Computed values

Formula  Symmetry  Functional  Result
La4AsP2Te  P2/m, no. 10  r2SCAN+rVV10  band centre from the Fermi level (filled shells, As 4p) -2.14 eV; electrons per atom (filled shells, P 3p) 3.8; band centre from the Fermi level (filled shells, P 3p) -2.44 eV; electrons per atom (filled shells, Te 5s) 1.6; band centre from the Fermi level (filled shells, Te 5s) -11.82 eV; electrons per atom (filled shells, Te 5p) 4.4
Ag2GaS3  Imm2  DFT-r2SCAN  band centre from the Fermi level (filled shells, S 3p) -2.94 eV
lithium europium arsenide (LiEuAs)  Pnma, no. 62  DFT-r2SCAN  band centre from the Fermi level (filled shells, As 4p) -2.70 eV
AgSn5Te6  C2/m  r2SCAN+rVV10  band centre from the Fermi level (filled shells, Te 5s) -11.36 eV; electrons per atom (filled shells, Te 5p) 4.3; band centre from the Fermi level (filled shells, Te 5p) -2.89 eV
PaCo2SiC  Cmcm  DFT-r2SCAN  band centre from the Fermi level (filled shells, Si 3p) -3.72 eV; electrons per atom (filled shells, C 2p) 3.1; band centre from the Fermi level (filled shells, C 2p) -3.76 eV
TaV3C2As2  P3m1  DFT-r2SCAN  band centre from the Fermi level (filled shells, As 4s) -12.07 eV; electrons per atom (filled shells, As 4p) 3.6; band centre from the Fermi level (filled shells, As 4p) -4.27 eV
strontium tin antimonide (SrSnSb)  P4/nmm, no. 129  r2SCAN+rVV10  band centre from the Fermi level (filled shells, Sb 5p) -1.75 eV
ThTe2Cl2  C2/m, no. 12  r2SCAN+rVV10  band centre from the Fermi level (filled shells, Te 5p) -2.39 eV; electrons per atom (filled shells, Cl 3p) 5.3; band centre from the Fermi level (filled shells, Cl 3p) -4.49 eV
ThRu2SiC  Cmcm, no. 63  DFT-r2SCAN  band centre from the Fermi level (filled shells, Si 3p) -3.66 eV; electrons per atom (filled shells, C 2p) 2.9; band centre from the Fermi level (filled shells, C 2p) -4.46 eV
CaIn8Bi6  R-3  r2SCAN+rVV10  band centre from the Fermi level (filled shells, Bi 6p) -2.88 eV
La5GeS4  I4/m, no. 87  r2SCAN+rVV10  band centre from the Fermi level (filled shells, Ge 4p) -1.63 eV; electrons per atom (filled shells, S 3p) 4.5; band centre from the Fermi level (filled shells, S 3p) -4.47 eV
La3SbSe2  P-3m1, no. 164  r2SCAN+rVV10  band centre from the Fermi level (filled shells, Sb 5p) -2.37 eV; electrons per atom (filled shells, Se 4p) 4.5; band centre from the Fermi level (filled shells, Se 4p) -4.39 eV
ordered La3AsTe0.5Se1.5  C2/m, no. 12  r2SCAN+rVV10  band centre from the Fermi level (filled shells, As 4p) -2.68 eV; electrons per atom (filled shells, Te 5s) 1.5; band centre from the Fermi level (filled shells, Te 5s) -12.20 eV; electrons per atom (filled shells, Te 5p) 4.3; band centre from the Fermi level (filled shells, Te 5p) -3.94 eV; electrons per atom (filled shells, Se 4p) 4.5
GeTe2  C2/c  r2SCAN+rVV10  band centre from the Fermi level (filled shells, Te 5p) -2.19 eV
mercury gallium iodide (Hg2Ga2I7)  P1, no. 1  r2SCAN+rVV10  band centre from the Fermi level (filled shells, I 5p) -2.66 eV
lanthanum bismuth selenide (La3Bi2Se)  P-3m1, no. 164  r2SCAN+rVV10  band centre from the Fermi level (filled shells, Bi 6p) -2.15 eV; electrons per atom (filled shells, Se 4p) 4.5; band centre from the Fermi level (filled shells, Se 4p) -4.30 eV
Ba2GaTeSe5  Cmc2_1, no. 36  r2SCAN+rVV10  band centre from the Fermi level (filled shells, Te 5s) -11.99 eV; electrons per atom (filled shells, Te 5p) 3.4; electrons per atom (filled shells, Se 4p) 4.8; band centre from the Fermi level (filled shells, Se 4p) -2.87 eV
cesium tin iodide (CsSnI4)  Cmcm, no. 63  r2SCAN+rVV10  band centre from the Fermi level (filled shells, I 5p) -2.10 eV
ordered YSb0.8P0.2  I4/mmm, no. 139  r2SCAN+rVV10  band centre from the Fermi level (filled shells, P 3p) -2.40 eV
cerium monotelluride  Fm-3m, no. 225  r2SCAN+rVV10  band centre from the Fermi level (filled shells, Te 5p) -4.00 eV
HgIn2Bi  Fm-3m  r2SCAN+rVV10  band centre from the Fermi level (filled shells, Bi 6s) -10.75 eV; electrons per atom (filled shells, Bi 6p) 3.2; band centre from the Fermi level (filled shells, Bi 6p) -2.90 eV
MnSbTe4  C2/m, no. 12  r2SCAN+rVV10  band centre from the Fermi level (filled shells, Te 5s) -11.17 eV; electrons per atom (filled shells, Te 5p) 4.3; band centre from the Fermi level (filled shells, Te 5p) -2.76 eV
rubidium nickel uranium telluride (RbNiUTe3)  P2_1/m, no. 11  r2SCAN+rVV10  band centre from the Fermi level (filled shells, U 5f) -0.71 eV; electrons per atom (filled shells, Te 5s) 1.7; band centre from the Fermi level (filled shells, Te 5s) -10.97 eV; electrons per atom (filled shells, Te 5p) 4.5; band centre from the Fermi level (filled shells, Te 5p) -2.64 eV
La6SbAs3S2  C2/m, no. 12  r2SCAN+rVV10  band centre from the Fermi level (filled shells, Sb 5p) -2.20 eV; electrons per atom (filled shells, As 4s) 1.5; band centre from the Fermi level (filled shells, As 4s) -10.45 eV; electrons per atom (filled shells, As 4p) 3.8; band centre from the Fermi level (filled shells, As 4p) -2.48 eV; electrons per atom (filled shells, S 3p) 4.6
CuGa2Se4  P-42m  DFT-r2SCAN  band centre from the Fermi level (filled shells, Se 4p) -2.75 eV
copper tin vanadium sulfide (CuSnVS4)  Imma, no. 74  DFT-r2SCAN  band centre from the Fermi level (filled shells, V 3d) -1.93 eV; electrons per atom (filled shells, S 3p) 4.7; band centre from the Fermi level (filled shells, S 3p) -3.48 eV
zirconium indium antimonide (Zr2InSb3)  P-4m2, no. 115  DFT-r2SCAN  band centre from the Fermi level (filled shells, Sb 5s) -9.37 eV; electrons per atom (filled shells, Sb 5p) 3.5; band centre from the Fermi level (filled shells, Sb 5p) -2.77 eV
Cu2GaSnTe4  I-42m  r2SCAN+rVV10  band centre from the Fermi level (filled shells, Sn 5s) -7.16 eV; electrons per atom (filled shells, Sn 5p) 2.0; electrons per atom (filled shells, Te 5s) 1.7; band centre from the Fermi level (filled shells, Te 5s) -12.09 eV; electrons per atom (filled shells, Te 5p) 4.4; band centre from the Fermi level (filled shells, Te 5p) -3.62 eV
La5AsS5  C2/m, no. 12  r2SCAN+rVV10  band centre from the Fermi level (filled shells, As 4p) -2.70 eV; electrons per atom (filled shells, S 3p) 4.6; band centre from the Fermi level (filled shells, S 3p) -3.88 eV
YbBi2 intermetallic  Cmcm, no. 63  r2SCAN+rVV10  band centre from the Fermi level (filled shells, Bi 6p) -2.83 eV
bismuth copper sulfide (BiCu3S4)  Pmn2_1, no. 31  DFT-r2SCAN  band centre from the Fermi level (filled shells, S 3p) -3.67 eV
ThIrBC  P4/nmm, no. 129  DFT-r2SCAN  band centre from the Fermi level (filled shells, B 2p) -4.89 eV; electrons per atom (filled shells, C 2p) 3.2; band centre from the Fermi level (filled shells, C 2p) -2.46 eV